DFT results

formula, symmetry, case, method, lowest ω_opt(Γ) (< 0 if imaginary) [cm^-1]
2H-CuGaO2, P63/mmc, -, r2SCAN meta-GGA, 52.94
TlGaTe2 (thallium gallium telluride), R-3m, -, PET-OMAD-S (machine-learned potential), 54.15
Mo2N3V, P-6, -, PET-OMat-S (machine-learned potential), 149.6
WC-type niobium mononitride, P-6m2, -1% biaxial strain in the (0001) plane, DFT (PBEsol), 537.8